Computed values

We ran DD-RSH-CAM on RbScO2 (P4/nmm, tetragonal) (at 3 GPa) and found that its computed energy band gap is 7.15 eV.